crystal & case & functional & remark & result \\
\hline
two-atom system of uncharged Ar and Nb in free space & lowest electronic state found, relative to the separate atoms & scalar-relativistic PBE0 & not checked against measurements & interaction energy (0.25 Å apart) 7993.6 eV; interaction energy (0.3 Å apart) 5263.9 eV; interaction energy (0.35 Å apart) 3673.4 eV; interaction energy (0.4 Å apart) 2579.8 eV; interaction energy (0.45 Å apart) 1835.5 eV; interaction energy (0.5 Å apart) 1347.3 eV \\
clean TiN (100) facet & reaction Ru(dmbd)(CO)3 → Ru(dmbd)(CO)2* + CO* (Ru(dmbd)(CO)3 = tricarbonyl(2,3-dimethylbutadiene)ruthenium) at a full inhibitor layer of trimethoxy(propyl)silane (bound by Si(nPr)(OMe)3 → SiC5H13O2* + CH3O*; 1.7 per nm²), 1.78 nm² cell & r²SCAN+rVV10 & an unconfirmed saddle & Bader charge of the reacting Ti atom at the transition state 1.84 e; Bader charge of the reacting Ru atom at the transition state 0.74 e; Bader charge of the reacting C atom at the transition state 1.04 e \\
wurtzite GaN with 8.33% Zn and 8.33% Ti on the cation sublattice & (0001) film at 0% biaxial strain, one quasi-random Ga40Zn4Ti4N48 cell & r²SCAN+rVV10 & this method missed its lab check & optical permittivity perpendicular to c 5.76; optical permittivity along c 6.08 \\
1T-PtSe$_2$ monolayer, free-standing, with adjacent upper-face and lower-face Se vacancies at minimum separation and one In atom & - & rev-vdW-DF2 on r²SCAN+rVV10 geometries & not checked against measurements; may not be converged; leaving the opening costs more & barrier to pass through the sheet from its deepest site 0.91 eV \\
an O vacancy near the interface of amorphous HfO2 on amorphous InGaZnO4 & 2.0 Å into the amorphous InGaZnO4 from interface 2, total charge +2, reaction: H in the O vacancy + H on a nearby anion → the vacancy + H2 & HSE & one path at one site in one model; an end point may not be fully relaxed; may include a change elsewhere in the stack; a higher saddle may be missing; not checked against measurements & reverse barrier 0.82 eV \\
Si(001)-(2×1):Cl & reaction AsH3(g) + Cl* → AsH2* + HCl(g) (exchange with a surface group; the two bonds swap partners) at a surface Ge atom next to Si, 2.36 nm² cell & RPBE//r²SCAN+rVV10 & not checked against measurements; includes a rearrangement after desorption & desorption energy of the gaseous product -0.97 eV \\
amorphous Si$_3$N$_4$ surface with 4.3 NH$_2$ nm⁻² and 4.3 NH nm⁻² & MoO2Cl2 adsorbed on a full inhibitor layer of benzenethiol (bound by PhSH + NH2* → C6H5S* + NH3; 3.4 per nm²), less one molecule per cell,, 1.16 nm² cell & transition-state theory on ωB97M-V//r²SCAN+rVV10 & not checked against measurements; one patch of a glass that a learned potential made; the slab has a lower form; with estimated vibrations & Arrhenius activation energy of molecular desorption (400 °C) 1.04 eV; log10 of the rate constant of molecular desorption in s⁻¹ (250 °C) 7.2; log10 of the rate constant of molecular desorption in s⁻¹ (400 °C) 9.5; log10 of the rate constant of molecular desorption in s⁻¹ (550 °C) 10.9 \\
the gas-phase dissociation RuH(CO)4 → Ru(CO)4 + H & - & PBE0-D3(BJ)//ωB97X-D3(BJ) & not checked against measurements & bond dissociation energy at 0 K 2.29 eV \\